At the PBEsol+D3(BJ) level, sodium magnesium trifluoride (Cmcm, orthorhombic) (remark: doubtful) shows a hole conductivity effective mass (directional harmonic mean) of 2.133 m_0.

According to r²SCAN, In6PAs5 (Pm, monoclinic) (remark: doubtful: the gap is so narrow that the bands may be inverted) has a hole conductivity effective mass (directional harmonic mean) of 0.045 m_0.

According to PBEsol, an isolated sheet of hafnium disulphide has a hole conductivity effective mass (directional harmonic mean) of 0.237 m_0.

At the optB88-vdW level, a sheet of WSSe (P-3m1) (2 layers) shows a hole conductivity effective mass (directional harmonic mean) of 1.161 m_0.

At the PBEsol level, InGa2Al3P3As3 (Cm, monoclinic) shows a hole conductivity effective mass (directional harmonic mean) of 0.215 m_0, a VRH shear modulus G of 41.57 GPa, a Young's modulus (Voigt–Reuss–Hill average) of 105.2 GPa, a highest Γ-point phonon frequency of the simulation cell of 417.1 cm-1, an E_mix (ref. GaAlPAs and InAlPAs, both R3m) of -3.059 meV per atom and a Poisson's ratio from the Hill-averaged bulk and shear moduli of 0.266.

According to PBE+D3(BJ), Hg3Mg3Se4S2 (Cm, monoclinic) has a hole conductivity effective mass (directional harmonic mean) of 0.192 m_0.

According to vdW-DF-cx, In2SeS (Cm) has a hole conductivity effective mass (directional harmonic mean) of 0.176 m_0.

According to revPBE+D3(BJ), an isolated sheet of ordered In0.75Ga0.25Se (Pm, monoclinic) (thickness 1 layer) (remark: doubtful) has a hole conductivity effective mass (directional harmonic mean) of 6.371 m_0.